With r²SCAN, we obtain for tantalum monocarbide in Fm-3m ((001)[110] shear loading, all other σ_ij = 0) (remark: past the first instability in r2SCAN) a strain perpendicular to the slip plane at a shear strain of 21% of 1.8 %, a strain perpendicular to the slip plane at a shear strain of 24.5% of 2.9 %, a strain perpendicular to the slip plane at a shear strain of 25.7% of 3.3 %, a strain perpendicular to the slip plane at a shear strain of 28% of 4.3 % and a strain perpendicular to the slip plane at a shear strain of 31.5% of 6.2 %.
Calculations on hafnia in Pca21 (polar o-phase (b < c < a setting), (001)[100] shear, remaining stresses relaxed) with r²SCAN yield a strain perpendicular to the slip plane at a shear strain of 1.4% of 0.0 %, a strain perpendicular to the slip plane at a shear strain of 3.5% of 0.1 %, a strain perpendicular to the slip plane at a shear strain of 5.2% of 0.2 %, a strain perpendicular to the slip plane at a shear strain of 6.1% of 0.2 %, a strain perpendicular to the slip plane at a shear strain of 7% of 0.3 % and a strain perpendicular to the slip plane at a shear strain of 7.4% of 0.4 %.
With r²SCAN, we obtain for gallium antimonide in F-43m ((111)[1-10] shear loading, all other σ_ij = 0) a strain perpendicular to the slip plane at a shear strain of 21% of 0.5 %, a strain perpendicular to the slip plane at a shear strain of 24.5% of 0.4 %, a strain perpendicular to the slip plane at a shear strain of 28% of 0.1 %, a strain perpendicular to the slip plane at a shear strain of 31.5% of -0.3 % and a strain perpendicular to the slip plane at a shear strain of 35% of -0.6 %.
With r²SCAN, we obtain for tungsten carbide in P-6m2 (WC-type crystal, [-1-123] shear loading on (11-22), cell otherwise free to relax) a strain perpendicular to the slip plane at a shear strain of 21% of 1.9 %, a strain perpendicular to the slip plane at a shear strain of 24.5% of 3.2 %, a strain perpendicular to the slip plane at a shear strain of 28% of 4.8 % and a strain perpendicular to the slip plane at a shear strain of 31.5% of 6.8 %.